{"compound": "trigonal Bi1 Hf1 La1 O6", "space_group": "P312", "method": "HSE06 hybrid DFT", "density [g/cm³]": 7.626, "mean distance to the nearest neighbour [Å]": 2.132, "lattice constant a [Å]": 5.506, "lattice constant c [Å]": 5.163, "mean distance from the Hf site to its 6 nearest neighbours [Å]": 2.092}
{"compound": "tetragonal Cr2 Mo3 V1 W2", "space_group": "I4mm", "method": "r2SCAN meta-GGA", "density [g/cm³]": 11.70, "mean distance to the nearest neighbour [Å]": 2.631, "lattice constant a [Å]": 4.334, "lattice constant c [Å]": 12.25, "mean distance from Mo to its 8 nearest neighbours [Å]": 2.671, "mean distance from V to its 8 nearest neighbours [Å]": 2.642}
{"compound": "tetragonal Cu1 Ge1 Nb2", "space_group": "P4/mmm", "method": "r2SCAN meta-GGA", "density [g/cm³]": 8.588, "mean distance to the nearest neighbour [Å]": 2.774, "lattice constant a [Å]": 3.923, "lattice constant c [Å]": 4.046, "mean distance from the Nb site to its 12 nearest neighbours [Å]": 2.803}
{"compound": "triclinic Bi1 In4 S4 Sb3", "space_group": "P1", "method": "r2SCAN+D3(BJ)", "density [g/cm³]": 5.410, "mean distance to the nearest neighbour [Å]": 2.633, "lattice constant a [Å]": 6.452, "lattice constant b [Å]": 8.018, "lattice constant c [Å]": 8.111, "mean distance from Sb to its 3 nearest neighbours [Å]": 2.853}
{"compound": "tetragonal Mn2 W1", "space_group": "I4/mmm", "method": "r2SCAN meta-GGA", "density [g/cm³]": 11.50, "mean distance to the nearest neighbour [Å]": 2.619, "mean distance from W to its 14 nearest neighbours [Å]": 2.811}
{"compound": "trigonal Br6 Cs1 Mg1 Sb1", "space_group": "P312", "method": "r2SCAN meta-GGA", "density [g/cm³]": 3.501, "mean distance to the nearest neighbour [Å]": 2.809, "lattice constant a [Å]": 7.103, "lattice constant c [Å]": 8.233, "mean distance from the Mg site to its 6 nearest neighbours [Å]": 2.689}
{"compound": "rhombohedral Al2 Ga3 N3 P2", "space_group": "R3m", "method": "r2SCAN meta-GGA", "density [g/cm³]": 4.240, "mean distance to the nearest neighbour [Å]": 2.002, "lattice constant a [Å]": 3.420, "lattice constant c [Å]": 42.59, "mean distance from the P site to its 4 nearest neighbours [Å]": 2.259}
{"compound": "rhombohedral Al2 Ga3 In2 P7", "space_group": "R3m", "method": "r2SCAN meta-GGA", "density [g/cm³]": 3.850, "mean distance to the nearest neighbour [Å]": 2.393, "lattice constant a [Å]": 3.949, "lattice constant c [Å]": 67.97, "mean distance from the P site to its 4 nearest neighbours [Å]": 2.423}